DFT results

Compound, Symmetry, Case, Method, Result
BaSrZr2O6, Imm2, "+2% uniaxial strain along [100], other dimensions held", PBE0@PBE, calculated band gap 5.97 eV
Ag₂CuSnSe₄, No. 82, -, DFT-PBEsol, formation energy -0.18 eV/atom
Cr₂Ni₂AgAu₃, No. 69, -, MACE-MPA-0 (machine-learned potential), formation energy 0.18 eV/atom
LaZnAl2Si, I4mm, -, HSE03, calculated band gap 0.00 eV